Simulation summary

- tetragonal SrRu2GeAs (I4mm), neutral strontium self-interstitial, 25-atom cell, from the pure elements: rev-vdW-DF2 (remark: doubtful: it includes the strain energy of another functional's geometry) E_f 5.1 eV
- orthorhombic tantalum iron arsenide TaFeAs (Pnma), vanadium incorporated on the tantalum sublattice, 1 in 8: DFT-HSE06 density of electronic states g(E) within roughly 0.4 eV on either side of the Fermi level 0.249 states/eV per atom
- triclinic indium hafnium tin oxide In4Hf2SnO12 (P1): DFT-r2SCAN E_f -2.5 eV atom⁻¹
- cubic intermetallic HfPtNi4 (F-43m), gold incorporated on the platinum sublattice, 1 in 4: BEEF-vdW energy of substitution 0.5 eV
- rhombohedral intermetallic Hf3WAl8 (R3m), zinc incorporated on the aluminum sublattice (site 2 of 4), 1 in 32: DFT-PBEsol density of electronic states g(E) within roughly 0.4 eV on either side of the Fermi level 0.459 states/eV per atom
- beta-B2O3: DFT-PBEsol calculated minimum direct energy gap 8.719 eV
- Pb2CdTe3 (Immm), neutral Te-on-Pb antisite, 30-atom cell, from the pure elements: AM05 (remark: doubtful: it includes the strain energy of another functional's geometry) E_f 1.5 eV
- monoclinic In2GaP2Sb (Cm), tin incorporated on the indium sublattice (next to 3 P and 1 Sb), 1 in 12: DFT (LDA) (remark: doubtful: it includes the strain energy of another functional's geometry) energy of substitution 0.9 eV